Simulation summary

compound; space group; system; functional; remark; result; measured
CdIn4P4S; R3m; -; r2SCAN+rVV10; -; average volume per atom 25.4 Å³/atom; -
Y16C28O; P1; no spin; DFT-r2SCAN; -; "ρ 4.58 g/cc; E_coh 6.77 eV per atom"; -
SmNbO4; C2/c; -; DFT-r2SCAN; -; bulk modulus K 140 GPa; -
Pr3GaO6; Cmc21; -; DFT-HSE06; without spin-orbit coupling; minimum vertical separation between the two lowest conduction bands near the CBM (HSE06, up to 5 eV) 0.75 eV; -
Ti4SnO10; P-421m; -; DFT-r2SCAN; -; "ρ 4.84 g/cc; decomposition energy (negative if stable) 27 meV/atom; E_coh 6.37 eV per atom"; -
Cd2GaPN4; I-4; -; DFT-HSE06; -; minimum vertical separation between the two lowest conduction bands near the CBM (HSE06, up to 5 eV) 1.84 eV; -
Pd8SbAs2; C2/m; (100) surface; the study of adsorption in HSE06 (starting from r2SCAN's structures); -; HSE06-calculated sulfur adsorption energy ΔE_S -0.612 eV; -
CuSb; P63/mmc; -; DFT-r2SCAN; -; total magnetic moment per atom 0.00 μB/atom; -
CaAcIn; P63/mmc; (11-23)-oriented surface; DFT-PBEsol; -; surface energy per unit area 0.90 J m-2; -
V2Cr2C3; C2/m; -; DFT-PBEsol; -; "shear modulus 155 GPa; Young's modulus 383 GPa"; -
beta-Al2TiO5; Cmcm; -; DFT-r2SCAN; -; enthalpy of formation -3.31 eV per atom; formation enthalpy -629.9 kcal/mol, or -3.414 eV/atom (298 K)
PdIn; Pm-3m; -; DFT-r2SCAN; -; "shear modulus 35 GPa; Young's modulus 97 GPa"; -
BaAg3Al2; Cmcm; -; DFT-r2SCAN; -; "ρ 6.37 g/cc; decomposition energy (negative if stable) -15 meV/atom; E_coh 3.26 eV per atom; density of states at the Fermi level 0.45 per eV per atom"; -
Zr2TaB6; P6/mmm; (11-21)-oriented surface; DFT-r2SCAN; -; surface energy per unit area 2.47 J m-2; -
ordered ZnTe0.875S0.125; F-43m; -; r2SCAN+rVV10; -; total magnetic moment per atom 0.00 μB/atom; -
Ti5TaC3; P-3m1; (01-12)-oriented surface; DFT-r2SCAN; -; surface energy per unit area 2.11 J m-2; -